DFT results

- AlN (P63mc) with Se on 2.78% of the N sites (1.3×10²¹ cm⁻³), periodic array of neutral dopants, at the undoped r2SCAN lattice, site symmetry m, no spin-orbit coupling: HSE06 on r²SCAN geometries (remark: not checked against measurements; one dopant per cell can't show mixed charge states) no. of free carriers per dopant (host conduction or valence band) 0.00
- 4H-SiC (P63mc) with Cd on 1.56% of the C sites (7.6×10²⁰ cm⁻³), periodic array of neutral dopants, site beside 4 Si (hexagonal), at the undoped r2SCAN lattice, site symmetry 3m, no spin-orbit coupling: TASK on r²SCAN geometries (remark: not checked against measurements; one dopant per cell can't show mixed charge states) no. of free carriers per dopant (host conduction or valence band) 0.00
- Si3Ge (P-4m2) doped with lead to 7.5×10²⁰ cm⁻³ (2.08% of the silicon sites), ordered alloy, periodic neutral dopants, site beside 2 Si and 2 Ge, undoped r2SCAN lattice, site symmetry mm2, no SOC: HSE06 on r²SCAN geometries (remark: not checked against measurements; another form is close in energy, and other methods may prefer it) no. of free carriers per dopant (host conduction or valence band) 0.00, calculated lowest unoccupied minus highest occupied band energy in the doped supercell over the k-point set 0.847 eV